Computed values

r²SCAN run on interstitial F in amorphous In-Zn oxide (In:Zn = 1:3), at a site where it rests at charge -1 as a fluoride ion, with F bonded to Zn at 2.03 Å, Zn at 2.07 Å, Fermi level at the conduction band minimum, against ½F2 (remark: a learned potential made the glass; not checked against measurements; one site in one model) finished: ΔEf (charge -1) = -2.72 eV